[r²SCAN] amorphous 3:2:1 indium-gallium-zinc oxide, O atom (bonded to 3 Ga; 2.99 Å from the defect) at an O vacancy holding one H (charge -1; as H on metal; the missing O was bonded to 2 In and 1 Ga; nearest metals Ga at 1.7 Å, In at 1.8 Å, In at 2.2 Å, Ga at 3.1 Å and Ga at 3.4 Å) (remark: such values missed their lab check; a learned potential made the glass; it may ionize in a larger cell; metals trap two of the electrons, and in HSE06 such forms are almost never as stable as charge +1): quadrupole coupling C_Q of ¹⁷O = 4.97 MHz, field-gradient asymmetry η = 0.14
[HSE06 on r²SCAN geometries] amorphous InGaZnO₄, O atom (bonded to 1 In, 1 Ga and 1 Zn; 3.21 Å from the defect) at an O vacancy with one H 3.4 Å away (charge -1; as H on metal; the missing O was bonded to 3 In and 1 Ga; the metals nearest to the vacant site are Ga at 1.5 Å, Zn at 1.9 Å, Ga at 2.2 Å, Zn at 3.2 Å and Ga at 3.3 Å) (remark: such values missed their lab check; a learned potential made the glass; metals trap two of the electrons, and in HSE06 such forms are almost never as stable as charge +1; the sign means little, as η is near 1): quadrupole coupling C_Q of ¹⁷O = -5.63 MHz
[HSE06 on r²SCAN geometries] amorphous oxide of In and Ga in the atomic ratio 1:5, O atom (neighbours Ga at 1.86 Å (which has 4 O), Ga at 1.92 Å (5 O), In at 2.03 Å (5 O); 2.39 Å from the defect) at interstitial H (charge -1; as H on metal; nearest metals Ga at 1.6 Å, Ga at 2.1 Å, In at 2.9 Å, Ga at 3.0 Å and Ga at 3.0 Å) (remark: such values missed their lab check; a learned potential made the glass; usually not the lowest form at this charge): quadrupole coupling C_Q of ¹⁷O = 6.96 MHz, field-gradient asymmetry η = 0.35
[LAK on r²SCAN geometries] amorphous oxide of Ga and Zn in the atomic ratio 1:1, O atom (bonded to 1 Ga and 2 Zn; 3.90 Å from the defect) at interstitial H (charge +1; as a hydroxyl; nearest metals Ga at 2.4 Å, Ga at 2.5 Å, Ga at 2.6 Å, Zn at 2.9 Å and Zn at 3.1 Å) (remark: such values missed their lab check; a learned potential made the glass; includes a lasting rearrangement of the glass; the sign means little, as η is near 1): quadrupole coupling C_Q of ¹⁷O = -3.62 MHz